DFT results

Compound; Case; Theory; Remark; Result
GaN(10-10) passivated with a single OH on every outermost Ga and a single H on every outermost N; etch step *Ga + *OH + HBr(g) → *Ga-Br + H2O(g) (HBr turning OH into H2O), A_cell = 0.99 nm²; r2SCAN+rVV10; the saddle covers only a later part of the step; "Ga-Br distance at the transition state (a bond that the reaction forms) 2.56 Å; O-H distance at the transition state (a bond that the reaction forms) 0.97 Å; bromine–hydrogen separation in the transition state for the bond that breaks 2.32 Å; oxygen–gallium separation in the transition state for the bond that breaks 2.49 Å"
GaAs(110), with one OH on each top Ga and one H on each top As; etch step *Ga + *OH + HBr(g) → *Ga-Br + H2O(g) (HBr turning OH into H2O), 1.35 nm² cell; r2SCAN+rVV10; "the saddle covers only a later part of the step; the surface is metastable, as it has a lower form"; "gallium-bromine distance in the transition-state geometry, for the bond that forms 3.17 Å; oxygen-hydrogen distance in the transition-state geometry, for the bond that forms 0.99 Å; interatomic Br-H distance in the activated complex (bond cleaved by the reaction) 2.15 Å; interatomic O-Ga distance in the activated complex (bond cleaved by the reaction) 1.99 Å; lower bound on the magnitude of the transition-state imaginary frequency 48 cm-1"